DFT results

Calculations on a neutral missing Zr atom (VZr) (site 1 of 2) in ZrPdAs in #194 (36 atoms per supercell, pure elements as reference) with PET-MAD-S 1.6 (machine-learned potential) yield a formation enthalpy of 2.1 eV. Calculations on a neutral C interstitial in Ru2Rh in P-3m1 (54-atom cell, Rh-rich) with PBEsol yield a formation enthalpy of 1.9 eV. Calculations on a neutral missing Se atom (VSe) (site 4 of 7) in HfSn<sub>3</sub>SSe<sub>7</sub> in #156 (36 atoms per supercell, pure elements as reference) with HSE06+D3(BJ) (remark: doubtful: it includes the strain energy of another functional's geometry) yield a formation enthalpy of 1.7 eV. With PBEsol, we obtain for a neutral Cd-on-Pb antisite defect (CdPb) (site 3 of 3) in Pb<sub>3</sub>CdSn<sub>2</sub>Se<sub>6</sub> in #1 (24 atoms per supercell, pure elements as reference) a formation enthalpy of 0.3 eV. Calculations on a neutral missing Co atom (VCo) in CoNiAs in #189 (27 atoms per supercell, pure elements as reference) with SevenNet-0 (machine-learned potential) (remark: doubtful: it relaxed to a cell whose proportions differ from the given one's by over 8%) yield a formation enthalpy of -0.1 eV. With MACE-MPA-0 (machine-learned potential), we obtain for a neutral Ag-on-Sn antisite in Nb4AgSnC2 in P-6m2 (32-atom cell, from the pure elements) a formation enthalpy of 0.7 eV. Calculations on a neutral missing Li atom (VLi) (3-fold site) in anticotunnite Li<sub>2</sub>S (supercell of 48 atoms, under lithium-rich conditions) with WC (remark: doubtful: it includes the strain energy of another functional's geometry) yield a formation enthalpy of 3.2 eV. Calculations on a neutral Ti-on-Te antisite defect (TiTe) in Na<sub>2</sub>TiTeO<sub>6</sub> in #148 (40 atoms per supercell, pure elements as reference) with PBEsol (remark: doubtful) yield a formation enthalpy of -3.1 eV. Calculations on a neutral missing Te atom (VTe) (site 1 of 2) in PbSn<sub>2</sub>Te<sub>3</sub> in #71 (30 atoms per supercell, pure elements as reference) with r²SCAN (remark: doubtful) yield a formation enthalpy of 2.2 eV. With PET-OMAD-S (machine-learned potential), we obtain for a neutral missing Sc atom (VSc) in Sc<sub>2</sub>HfGa<sub>5</sub> in #107 (64 atoms per supercell, pure elements as reference) a formation enthalpy of 2.4 eV. With PBEsol, we obtain for the neutral H interstitial (H<sub>i</sub>) in Hf<sub>2</sub>GeSiO<sub>8</sub> in #65 (24 atoms per supercell, pure elements as reference) a formation enthalpy of 0.4 eV. With r²SCAN+rVV10, we obtain for a neutral Se vacancy (site 2 of 2) in Pt3SSe2Te3 in Cm (27-atom cell, from the pure elements) a formation enthalpy of 1.8 eV. With PBEsol, we obtain for a neutral missing Ir atom (VIr) in Ti<sub>3</sub>Ir<sub>2</sub>Pd in #123 (24 atoms per supercell, pure elements as reference) a formation enthalpy of 2.7 eV. With AM05, we obtain for a neutral missing S atom (VS) (next to 1 Ni) in a sheet of NiTa<sub>2</sub>S<sub>6</sub> (27 atoms per supercell, pure elements as reference) (remark: doubtful: it includes the strain energy of another functional's geometry) a formation enthalpy of 2.5 eV. With SevenNet-0 (machine-learned potential), we obtain for a neutral missing Cu atom (VCu) (site 3 of 5) in AgCu<sub>9</sub> in #47 (supercell of 40 atoms, under copper-rich conditions) a formation enthalpy of 0.7 eV. Calculations on a neutral missing O atom (VO) (site 1 of 6) in CdZn<sub>2</sub>O<sub>3</sub> in #6 (24 atoms per supercell, pure elements as reference) with BLYP+D3(BJ) (remark: doubtful: it includes the strain energy of another functional's geometry) yield a formation enthalpy of 2.9 eV.